* cubic Sc4Au4SnGe3 (P-43m, no. 215): PET-OMat-S (machine-learned potential) bulk modulus 91 GPa
* cubic Na4MoWO8 (F-43m, no. 216): PET-OMat-S (machine-learned potential) bulk modulus 52 GPa